According to HISS, CsCl-type RhIn (Pm-3m) has a theoretical VBM–CBM gap of 0.00 eV.

At the HSE level, Rb2SICl3Br2 (Fmm2) (on the lattice of Cs2SICl3Br2) shows a theoretical VBM–CBM gap of 2.26 eV.